Computed values

| formula | symmetry | system | functional | electronic DOS in a window of about ±0.2 eV centered on the Fermi energy [states/eV per atom] |
|---|---|---|---|---|
| Ca4AuSnN2 | Amm2 | (110) surface, 7.1 Å film | v2-sregTM | 0.463 |
| HfTaNiSi2 | C2/m | (010) surface, 7.6 Å film | DFT (r2SCAN) | 0.603 |
| Hf-Ag-Zn compound Hf$_{2}$AgZn$_{2}$ | P4/mbm | (100) face, 10.0 Å film | DFT (r2SCAN) | 0.756 |
| Ir-Pd-Ni compound Ir$_{2}$PdNi | R-3m | (11-20) face, 5.4 Å film | DFT (r2SCAN) | 1.624 |